DFT results

We ran r²SCAN on HSE06 geometries on aluminum replacing silicon adjacent to a nitrogen vacancy defect in beta-Si3N4 (charge -1, spin 1/2, on the N site with 3 Si at a mean 1.73 Å, about Cs symmetry, nucleus: N with 3 Si at 1.74 to 1.78 Å, 1.78 Å from the atom with the most spin) (remark: in a test radical the isotropic part was over 25% off the all-electron value) and found that its a_iso(¹⁴N) is 9.64 MHz and its ¹⁴N anisotropic hyperfine constant b (A∥ = a + 2b) is 0.76 MHz.